Computed values

1. MnLaSrO₄ [No. 63]: r²SCAN+U (remark: has imaginary modes; may be too low, without LO-TO splitting) ω_max 661 cm⁻¹
2. Li3AuO3 [P42/mnm], holes: HSE06 with spin–orbit coupling Seebeck coefficient at 900 K and a carrier concentration of 1e+18 cm⁻³ 772 uV/K, Seebeck coefficient at 900 K and a carrier concentration of 1e+19 cm⁻³ 574 uV/K, Seebeck coefficient at 900 K and a carrier concentration of 1e+20 cm⁻³ 376 uV/K, Seebeck coefficient at 900 K and a carrier concentration of 1e+21 cm⁻³ 183 uV/K